Calculated properties

ordered W0.5Mo0.5SSe [P3m1], +2.4% (0001) biaxial strain, out-of-plane dimension fixed / SevenNet-l3i5+D3(BJ) (machine-learned potential) / lowest ω_opt(Γ) (< 0 if imaginary) 15.70 cm^-1
VSSe [P3m1], (0001) biaxial strain, ε = +2% / PBE+D3(BJ) / strain component in the direction normal to (0001) -1.228 %